[r²SCAN+rVV10] MgPb2I6 [C2/m, #12]: calculated minimum direct energy gap = 3.018 eV
[B3LYP] GaAl2N2P [Cm, #8]: calculated minimum direct energy gap = 1.656 eV